DFT results

Compound & Case & Theory & Bader charge of Zr (one atom 3.6 Å from the defect's centre) [e] & Bader charge of O (one atom 3.7 Å from the defect's centre) [e] & Bader charge of Zr (one atom 4.0 Å from the defect's centre) [e] \\
\hline
m-ZrO$_2$ & O$_\text{i}$-Ge$_\text{Zr}$ pair, charge state +2, at the O site coordinated by 3 Zr at 2.05–2.16 Å & r²SCAN & 2.68 & -1.33 & 2.68 \\